First-principles data

When tetragonal CaBi (P4/mmm) is calculated with LDA (remark: doubtful: it includes the strain energy of another functional's geometry), the enthalpy of formation is -0.80 eV per atom. We ran optPBE-vdW on monoclinic MgCdZn₂Te₄ (Pm) (remark: doubtful: it includes the strain energy of another functional's geometry) and found that its enthalpy of formation is -0.55 eV per atom. When monoclinic Au₃Sn₂Sb₂ (C2/m) is calculated with vdW-DF3-opt1 (remark: doubtful: it includes the strain energy of another functional's geometry), the enthalpy of formation is -0.10 eV per atom. When tetragonal CoNi₂Cu (P4/mmm) is calculated with HSE (remark: doubtful: it includes the strain energy of another functional's geometry), the enthalpy of formation is 0.01 eV per atom. We ran SCAN+rVV10 on monoclinic Pd₇InSb₂As₂ (C2/m) (remark: doubtful: it includes the strain energy of another functional's geometry) and found that its enthalpy of formation is -0.44 eV per atom. When In2SeS (Pmn21) is calculated with mBEEF (remark: doubtful: it includes the strain energy of another functional's geometry), the enthalpy of formation is -0.55 eV per atom. We ran LDA on Nb2Ni2GeSi (Pmc21) (remark: doubtful: it includes the strain energy of another functional's geometry) and found that its enthalpy of formation is -0.68 eV per atom. When orthorhombic Sr₂BeP₂ (Cmc2₁) is calculated with GGA-PBEsol, the enthalpy of formation is -0.92 eV per atom. When HfTaSe2Te2 (C2/m) is calculated with r2SCAN+D3(BJ)-ATM, the enthalpy of formation is -0.92 eV per atom. We ran rev-vdW-DF2 on Mg2Rh (P-62m) (remark: doubtful: it includes the strain energy of another functional's geometry) and found that its enthalpy of formation is -0.36 eV per atom. We ran SevenNet-l3i5 (machine-learned potential) on monoclinic ReMoVSe₅Te (Cm) (remark: doubtful: it includes the strain energy of another functional's geometry) and found that its enthalpy of formation is -0.43 eV per atom. When Nb2IrPd (P4/mmm) is calculated with r²SCAN, the enthalpy of formation is -0.47 eV per atom. When orthorhombic In₄Au₈Bi₃Sb (Fmm2) is calculated with PET-OMat-S (machine-learned potential), the enthalpy of formation is -0.14 eV per atom. We ran r2SCAN+rVV10 on monoclinic Co₆Al₃Ga₅ (Pm) (remark: doubtful: it includes the strain energy of another functional's geometry) and found that its enthalpy of formation is -0.27 eV per atom. When monoclinic Ru₃Pd₃Al₄Ga₂ (C2/m) is calculated with SG4 (remark: doubtful: it includes the strain energy of another functional's geometry), the enthalpy of formation is -0.74 eV per atom. When an isolated sheet of monoclinic Sn₂PtSe₆ (C2/m) (1 layer thick) is calculated with r2SCAN+rVV10, the enthalpy of formation is -0.38 eV per atom. We ran MACE-MPA-0 (machine-learned potential) on CaLa2Cu2O6 (I4/mmm) and found that its enthalpy of formation is -2.44 eV per atom. We ran r2SCAN+rVV10 on trigonal ZrNbCGe (P-3m1) (remark: doubtful: it includes the strain energy of another functional's geometry) and found that its enthalpy of formation is -0.79 eV per atom. When HgZn3Se2Te2 (R3m) is calculated with HSE, the enthalpy of formation is -0.58 eV per atom. We ran r²SCAN on triclinic Cd₂Hg₄Se₅S (P1) and found that its enthalpy of formation is -0.40 eV per atom. We ran HSE on trigonal MgCd₄Zn₃S₈ (P3m1) (remark: doubtful: it includes the strain energy of another functional's geometry) and found that its enthalpy of formation is -0.89 eV per atom. When trigonal Mg₃RhCu₂ (P-3m1) is calculated with GGA-PBEsol, the enthalpy of formation is -0.19 eV per atom. We ran r2SCAN+SOC on orthorhombic NbRhPt₃ (Cmcm) (remark: doubtful: it includes the strain energy of another functional's geometry) and found that its enthalpy of formation is -0.57 eV per atom. When cubic CoPTe (P2₁3) is calculated with PET-OMat-S (machine-learned potential), the enthalpy of formation is -0.29 eV per atom.